{"formula": "CsRbSnI4Br2", "sg": "I-4m2, tetragonal", "xc": "hybrid DFT (HSE06)", "remark": "doubtful: it includes the strain energy of another functional's geometry", "E_mix (ref. CsRbSnI6 and CsRbSnBr6, both F-43m) [meV atom⁻¹]": 3.774}